At the transition-state theory on HSE06-D3(BJ)//r2SCAN+rVV10 level, the reaction O-H* + HfCl4 → O-HfCl3* + HCl at a full inhibitor layer of benzotriazole (bound by benzotriazole + OH* → C6H4N3* + H2O; 2.1 per nm²), less one molecule per cell, on amorphous SiO2 with 4.1 OH/nm² (1.45 nm² cell, gas at 10 Pa) (remark: not checked against measurements; one patch of a glass that a learned potential made; the reference layer relaxed to a lower form; the slab has a lower form; with estimated vibrations) shows a log₁₀ of the net reaction rate per surface site (s⁻¹) at 150 °C, side reactions ignored of -1.8, a log₁₀ of the net reaction rate per surface site (s⁻¹) at 250 °C, side reactions ignored of 0.9 and a log₁₀ of the net reaction rate per surface site (s⁻¹) at 350 °C, side reactions ignored of 1.3.